[r2SCAN molecular dynamics] O-modified Cu(111) (1.5 O nm⁻² added to the bare surface), recoil ejection of Cu from the surface, kick along the outward normal to Cu, 9 Cu-Cu and 1 Cu-O bonds to the surface, 1.09 Å below the highest atom, 0.66 nm² cell at 0 K, one trajectory at 6.243 eV recoil: copper height increase Δh at 13.57 fs = 0.58 Å, copper height increase Δh at 24.73 fs = 1.02 Å, copper height increase Δh at 38.92 fs = 1.55 Å, copper height increase Δh at 54.69 fs = 2.08 Å, copper height increase Δh at 69.46 fs = 2.52 Å, copper height increase Δh at 90.45 fs = 3.04 Å
[ωB97X-D3(BJ)] gas-phase reaction between IrH(CO)4 and atomic O yielding Ir(CO)4 and OH by abstraction: entropy of activation at 298 K and 1 bar relative to the separated reactants on the triplet path = -104.5 J/(mol K), zero-point energy contribution to the activation enthalpy relative to the separated reactants on the triplet pathway = -3.5 kJ mol⁻¹
[r2SCAN+rVV10] pristine (1-102) facet of α-phase Al2O3, surface Al atom (bonded to 5 O, and to S of the adsorbate; 0.2 Å below the adsorbate-free surface's top heavy atom) beside intact adsorbed EtSH, adsorption density 0.82 nm⁻² (remark: at best metastable, as a reacted form is lower): minimum bond distance r_min(Al–O) = 1.78 Å, longest Al-O bond distance = 2.04 Å, d(Al–S_ads) = 2.44 Å
[binary-encounter-Bethe (BEB) theory on G0W0 levels//ωB97X-D3(BJ)] gaseous OsO3F2, name: difluorotrioxoosmium (remark: not checked against measurements): electron-impact ionisation rate coefficient for Maxwellian electrons at kT = 2 eV = 4.2e-17 m³/s, electron-impact ionisation rate coefficient for Maxwellian electrons at kT = 3 eV = 6.4e-16 m³/s, electron-impact ionisation rate coefficient for Maxwellian electrons at kT = 5 eV = 6.7e-15 m³/s, electron-impact ionisation rate coefficient for Maxwellian electrons at kT = 10 eV = 4.9e-14 m³/s
[binary-encounter-Bethe (BEB) theory on G0W0 levels//ωB97X-D3(BJ)] gaseous NbCl4(NHMe), name: tetrachloro(methylamido)niobium (remark: not checked against measurements): total cross section for ionization by electron impact at 100 eV = 22.9 Å², total cross section for ionization by electron impact at 200 eV = 17.8 Å², total cross section for ionization by electron impact at 500 eV = 10.3 Å², total cross section for ionization by electron impact at 1000 eV = 6.20 Å²
[PBEsol + non-self-consistent spin-orbit coupling on rescaled r2SCAN geometries] tetragonal ditantalum silicide in I4/mcm (remark: not checked against measurements): bulk ballistic conductance per unit area along [010] at 300 K = 0.257 ×10¹⁵ S/m²
[rev-vdW-DF2 on r2SCAN+rVV10 geometries] one C atom on free-standing graphene with a divacancy whose 4 rim atoms are replaced by N and O in turn (remark: r2SCAN+rVV10 missed the one such barrier measured; only between two bound sites, not for getting free; assumes that the spin changes freely; leaving the opening costs more; changing places with one of the sheet's atoms may be far easier; partly strain, at r2SCAN+rVV10's lattice constant): barrier height for translocation through the sheet starting from where it lands = 0.94 eV
[DFT (PBEsol)] TiN in Fm-3m, adsorbed atomic Cu on the (100) surface, unreconstructed, with the step along [010], on the vicinal (501) surface with terraces 10.5 Å wide, one Cu per 8.4 Å of step, with Cu at the step, bonded to 1 Ti of the step's edge and 1 Ti of the step's foot (remark: not checked against measurements; on a coarse k-mesh; may be a saddle): relative energy ΔE with respect to the preferred site at the step = 0.60 eV